First-principles data

InIr2Mo (P4/mmm)
functional: optB88-vdW
density of states within about 0.2 eV of the Fermi level: 0.492 states/eV per atom
mean Fermi velocity: 6.228 10⁵ m/s